Simulation summary

Tl₂TbCa(100) slab (space group P4/mmm) by RPBE (remark: on the TbTl side of (100), next to Tb and Tl, at a higher saddle than the lowest, with the bond at 1.41 Å) => transition-state energy ETS for dissociative adsorption of N₂ with the RPBE functional 0.32 eV
Si2O3 (space group R-3c) by DFT (r2SCAN) => incompressibility 40 GPa
B₆O₃N₄ (space group P6₃/m) by DFT (r2SCAN) => density ρ 2.26 g/cm3, energy above the convex hull of competing phases 34 meV per atom, atomization energy per atom 6.78 eV/atom
Sn₃O₂I₂ (space group Pnma) by r²SCAN+rVV10 => calculated Eg 1.6 eV
SrK₂TeI₂ (space group Ibam) by r²SCAN+rVV10 => average electron effective mass 0.61 m_e
ordered CdIn₀.₅Ga₀.₅GeN₃ (space group P1) by DFT (r2SCAN) => elastic shear modulus 76 GPa, Young's modulus E 198 GPa
TlRh₂As₂ (space group P4/nmm) by DFT (r2SCAN) => elastic shear modulus 12 GPa, Young's modulus E 34 GPa
Mo₇Hf(201̄) slab (space group C2/m) by DFT (r2SCAN) => surface energy 3.0 J/m2